Compound, Space group, Theory, Volume [Å³/atom]
orthorhombic Ba2CaF6 (barium calcium fluoride), Immm, r2SCAN meta-GGA, 17.6
monoclinic Cu2AuGe4 (copper gold germanide), C2/m, r2SCAN meta-GGA, 17.1
cubic Mg-Pd-Al compound MgPd2Al, Fm-3m, r2SCAN meta-GGA, 14.8
monoclinic Pt-Cu compound Pt3Cu8, C2/m, r2SCAN meta-GGA, 12.6